First-principles data

monoclinic YScInN3 (yttrium scandium indium nitride) in P2/m, Vac_Y[0], 24-atom host supercell by mBEEF -> theoretical widest DOS gap near the Fermi level EF 1.220 eV, theoretical energy gap between occupied and unoccupied states 0.000 eV
monoclinic GaAlCl4 (gallium aluminum chloride) in P2_1/c, O_Cl (site 2 of 4), 1 in every 16 substituted by SCAN+rVV10 -> theoretical widest DOS gap near the Fermi level EF 2.432 eV, theoretical energy gap between occupied and unoccupied states 1.268 eV
NbCrP in P-62m by DFT-PBEsol -> average volume per atom 13.1 Å³ per atom
YScAsSe in R3m, neutral Se vacancy, 52-atom cell by DFT-r2SCAN -> mean radial shift ⟨Δr⟩ of the defect's first neighbours (negative if inward) 0.030 Å, max. displacement of host atoms 0.077 Å
trigonal RuRh2Ga3 intermetallic in P-3m1, (10-10)-oriented surface, 7.3 Å thick layer by DFT-r2SCAN -> mean distance to the closest neighbouring atom 2.510 Å, distance between the top and bottom atomic planes of the slab 6.044 Å, minimum nearest-neighbour distance 2.460 Å
monoclinic ZrTiSi2O8 in Cm, Ta_Ti, 1 in every 4 substituted by r²SCAN+D3(BJ)-ATM -> substitution energy 1.40 eV
trigonal Ti10Ge7 (titanium germanide) in P-31m, Mn_Ti (site 2 of 3), 1 in every 20 substituted by DFT-HSE06 -> substitution energy 1.05 eV
IrPd2Te6 in P-31m, (10-10) surface, 12.3 Å film by r²SCAN+SOC (remark: doubtful: it includes the strain energy of another functional's geometry) -> surface energy γ 0.64 J/m2